Simulation summary

Calculations on C24H30N8O6S2 in P-1, No. 2 with r2SCAN+rVV10 yield an E_above_hull of 192 meV per atom, a cohesive energy per atom of 4.76 eV atom⁻¹ and a ρ of 1.47 g/cm3.